Calculations on cubic CoTiF6 (Fm-3m, No. 225) with PBEsol+SOC yield a largest local magnetic moment (spin contribution) of 2.710 μ_B and a largest single-atom μ_orb (magnitude) of 0.301 μ_B.
With rev-vdW-DF2, we obtain for hexagonal WTa3Te8 (P-6m2, No. 187) (at 2 GPa) a calculated band gap E_g of 0.00 eV.
Calculations on monoclinic Gd2TaNbO8 (P2, No. 3) with HSE06 hybrid DFT yield a magnetic moment per atom of 1.17 μ_B/atom.
Calculations on SnGeTe3 (P-31m) with rVV10 yield an atomic volume of 32.6 A^3/atom.